Calculated properties

monoclinic LiAlSeS (#9) | DFT (r2SCAN) | shortest Al–S distance 2.27 angstrom | shortest Al–Se distance 2.39 angstrom | shortest Li–S distance 2.45 angstrom
trigonal LaAg8In3 (#156) | DFT (r2SCAN) | minimum Ag–Ag interatomic distance 2.75 angstrom | shortest Ag–In distance 3.12 angstrom | shortest La–Ag distance 3.28 angstrom